Computed values

Formula & Case & Theory & Remark & Result \\
\hline
the reaction CH3C(C)CH3* → CH3C(C)CH2* + H* on Al/Ru-terminated RuAl(110) & - & RPBE//rev-vdW-DF2 & not checked against measurements & reaction energy at infinite separation of the adsorbed species -0.13 eV \\
the reaction cyclo[C(CH2CH3)(SiCl2)CHCHCHCH]* → cyclo[C(CH2CH3)(SiCl)CHCHCHCH]* + Cl* on Ni/Si-terminated NiSi(010) (axes b < a < c) & - & rev-vdW-DF2 & not checked against measurements & reaction energy at infinite separation of the adsorbed species -0.11 eV \\
adsorbed HCOOH → adsorbed CHOH + adsorbed O on Ru(0001) bearing 1.9 adsorbed chd per nm² & 1.59 nm² cell, chd: 1,3-cyclohexadiene & RPBE//rev-vdW-DF2 & not checked against measurements; an adsorbed state may be short-lived & reaction energy at infinite separation of the adsorbed species -0.28 eV \\
the reaction Al(CH3)2ClF* + ZrF3* → Zr(CH3)F3* + Al(CH3)ClF* on Al-terminated D023-ZrAl3(110) & - & rev-vdW-DF2 & this method puts whole depositions too far uphill & reaction energy at infinite separation of the adsorbed species -0.79 eV \\
reaction Sc(N(CH3)2)* + H* → Sc* + HN(CH3)2* on Sc/Si-terminated ScSi(010) (axes c < a < b) & - & rev-vdW-DF2 & this method puts whole depositions too far uphill & reaction energy at infinite separation of the adsorbed species 1.23 eV \\
OH-terminated amorphous SiO$_{2}$ (4.1 OH nm⁻²) & reaction O-H* + O-Al(OMe)2* → (O)2Al(OMe)* + MeOH (later ligand exchange; following O-H* + Al(OMe)3 → O-Al(OMe)2* + MeOH; the grafted Al is bonded to one O and one OH of the surface), cell area 1.45 nm² & RPBE//r²SCAN+rVV10 & not checked against measurements; one patch of a glass that a learned potential made & ΔE$_{rxn}$ (to separated products) 1.20 eV; reaction energy to separated products at the most favourable site found 1.11 eV; E$_{adsorbed}$ products − E$_{reactants}$, before desorption -0.15 eV; desorption energy of the gas-phase product 1.35 eV \\
monoclinic HfO$_{2}$(-111) with hydroxyl coverages of 2.3 OH/nm² (terminal) and 2.3 OH/nm² (bridging) & reaction O-Si(OEt)3* + H2O → O-Si(OH)(OEt)2* + EtOH (co-reactant's ligand exchange; following O-H* + Si(OEt)4 → O-Si(OEt)3* + EtOH; the grafted Si is bonded to two O of the surface), 1.31 nm² supercell & rev-vdW-DF2//r²SCAN+rVV10 & not checked against measurements; other bonds change too & net reaction energy including product desorption, from separated reactants to separated products 0.30 eV; ΔE$_{rxn}$ from the separated reactants to the adsorbed products, prior to desorption -0.04 eV; desorption energy of the gaseous product 0.34 eV \\
CH$_{3}$CH$_{2}$OH* → CH$_{2}$CH$_{2}$OH* + H* on Mo(110) precovered with 10.7 CO/nm² & supercell area of 1.12 nm² & r²SCAN+rVV10//rev-vdW-DF2 & not checked against measurements & reaction energy at infinite separation of the adsorbed species 0.05 eV \\
formation of Hf(N(CH$_{3}$)$_{2}$)3* and (Cp)* from Hf(N(CH$_{3}$)$_{2}$)3(Cp)* on HfN(100) terminated by both Hf and N atoms & - & rev-vdW-DF2 & this method puts whole depositions too far uphill & reaction energy at infinite separation of the adsorbed species -0.93 eV \\
the reaction C2H2* + O* → CHC* + OH* on Ir(100) & - & optB88-vdW//rev-vdW-DF2 & not checked against measurements & reaction energy at infinite separation of the adsorbed species 0.23 eV \\
surface dissociation of Al(C$_{2}$H$_{5}$)$_{2}$(dmap)* into Al(C$_{2}$H$_{5}$)$_{2}$* and dmap* on Al-terminated Ni$_{2}$Al$_{3}$(10-11) & dmap: 1-dimethylamino-2-propoxide & RPBE//rev-vdW-DF2 & this method puts whole depositions too far uphill & reaction energy at infinite separation of the adsorbed species -0.37 eV \\
otherwise clean Ge(001)-(2×1) surface & reaction SnH3* → SnH2* + H* (decomposition of an adsorbed fragment; the group's H moves to a surface Ge atom that is bonded to its site, and its Sn atom bonds to a surface Ge atom that is bonded to its site) at neighbouring atoms of two dimers in one row (Ge-SnH3 and Ge-H), 2.56 nm² supercell & rev-vdW-DF2//r²SCAN+rVV10 & not checked against measurements; a state with two lone dangling bonds may have a lower, spin-polarized form & Δ$_{r}$E 0.08 eV \\
transfer of SiI$_{3}$ from adsorbed cyclo[CH(SiI$_{3}$)CHCHCHCH] to the Si-terminated HfSi(210) surface (axes b < c < a) to leave adsorbed cyclopentadienyl & - & rev-vdW-DF2 & not checked against measurements; an adsorbate has partly split & reaction energy at infinite separation of the adsorbed species -1.48 eV \\
the reaction cyclo[C(CHCH)CHCHCHCH]* → CHCHCHCHCCHCH* on Rh(100) & - & optB88-vdW//rev-vdW-DF2 & not checked against measurements & reaction energy at infinite separation of the adsorbed species 0.37 eV \\